Within LAK, Pb₂ZrSnO₆ [P4/mmm] is found to have an E_f of -2.24 eV atom⁻¹. Within vdW-DF-C09, BaSrRh₂O₆ [P3m1] (+3.6% (0001) biaxial strain, out-of-plane dimension fixed) is found to have a DOS within ~0.2 eV of EF of 0.612 states/eV per atom. Within optB86b-vdW, Sb₄SiSe₈ [F4̄3m] is found to have a computed direct band gap of 1.105 eV. YbPt [Pm3̄m] was studied in HSE (remark: doubtful), where its computed direct band gap equals 0.545 eV. Within GGA-PBEsol, Ga₅Al₃As₈ [R3m] (+0.5% strain applied along the [112̄0] axis) is found to have a direction-averaged hole mass mh (harmonic mean) of 0.136 m₀, an energy relative to the unstrained structure of 0.172 meV/atom and a stress along the uniaxial loading direction (positive for tension) of 0.542 GPa. Within HISS, Zr₄CoSe₈ [C2/m] is found to have a total magnetic moment per atom of 0.17 μB per atom. Within r²SCAN, ScIn₂S₄ [Imma] is found to have an average volume per atom of 23.4 Å³/atom. Hf4CAs [I41md] was studied in r²SCAN, where its DOS within ~0.4 eV of EF equals 0.398 states/eV per atom. Ti₂MnRu₃ [P4/mmm] was studied in PET-OMat-S (machine-learned potential), where its lowest q = 0 optical phonon frequency ν_opt (minus sign if imaginary) equals 107.3 cm^-1. Within GGA-PBEsol, MnAs₂O₆ [P3̄1m] (120-degree spiral spin configuration) is found to have a computed bandgap of 0.78 eV. Al6VCrMn8 [I4/mmm] was studied in PBEsol+DMFT, where its largest lasting magnetic moment of any d shell in the paramagnetic regime equals 2.079 Bohr magnetons and its largest instantaneous d-shell magnetic moment equals 2.635 Bohr magnetons. Ti4CoCu8Al3 [P4/mmm] (-1.6% biaxial strain in the (001) plane) was studied in GGA-PBEsol, where its average volume per atom equals 13.0 Å³/atom.